{"formula": "cobalt nickel telluride CoNiTe2", "sg": "No. 164", "case": "Te-site Sb, 5.56% Sb", "xc": "PBE", "a [angstrom]": 3.993, "lattice parameter c [angstrom]": 5.287, "relative change in mean atomic volume [%]": -0.337}
{"formula": "ZrSnS3Se", "sg": "No. 156", "case": "Sn-site Sb, 1 in 4", "xc": "PBE+D3(BJ)", "a [angstrom]": 3.686, "lattice parameter c [angstrom]": 11.78, "average distance from the impurity site to the 6 nearest atoms [angstrom]": 2.640, "relative change in mean atomic volume [%]": 0.351}
{"formula": "magnesium cadmium oxide Mg2CdO3", "sg": "No. 164", "case": "(10-10) facet, 10.8 Å film", "xc": "r2SCAN", "surface energy γ [J/m^2]": 2.60}
{"formula": "ordered Sc0.8Ga0.2N", "sg": "No. 12", "xc": "PBEsol", "V/N [A^3/atom]": 10.8}
{"formula": "hcp nickel(0001) surface", "sg": "No. 194", "case": "10.0 Å film", "xc": "PBEsol", "surface energy γ [J/m^2]": 2.21, "experiment": "Ni (Fm-3m): mean surface energy = 1.86 J/m² (in ultra high vacuum or helium)"}
{"formula": "hcp rhenium", "case": "neutral vacancy, 36-atom cell, from the pure elements", "xc": "PBE", "formation enthalpy [eV]": 3.47}
{"formula": "lutetium monosulfide (LuS)", "case": "slab cut parallel to the (001) plane, about 11 Å thick", "xc": "LDA", "N(E) within ~0.2 eV of EF [states/eV per atom]": 0.497}
{"formula": "NbSe2", "sg": "P63/mmc", "xc": "LDA", "remark": "doubtful: it includes the strain energy of another functional's geometry", "formation energy [eV atom⁻¹]": -0.90}